DFT results

LAK on r²SCAN geometries gives an In atom (neighbours O at 2.03, 2.13, 2.18 and 2.20 Å; nearest metal Zn at 3.03 Å; 1.82 Å from the defect) with the most spin in its sphere at an O vacancy (charge +1; the missing O was bonded to 2 In, 1 Ga and 1 Zn; nearest metals In at 1.8 Å, In at 2.1 Å, Ga at 2.1 Å, Zn at 2.7 Å and In at 3.1 Å) in amorphous-phase InGaZnO4 (remark: a learned potential made the glass) a site-projected s spin magnetisation (PAW sphere) of 0.085 electrons, a np↑ − np↓ within the atomic PAW sphere of 0.074 electrons and a l = 2 spin population in the atom's PAW augmentation sphere of 0.006 electrons.

r²SCAN+rVV10 predicts that the etch step (*O)2SiF2 + HF(g) + NH3(g) → (*O)SiF3 + *OH + NH3(g) (HF breaking the Si-O back bond, with NH3 as the proton's relay; once the site has reacted with 1 HF) on SiO2(101) (α-cristobalite) with a surface hydroxyl density of 4.9 nm⁻² in the form of single silanols (1.63 nm² surface cell) has a length of the newly formed Si-F bond in the product of 1.57 Å and a length of the newly formed O-H bond in the product of 0.96 Å.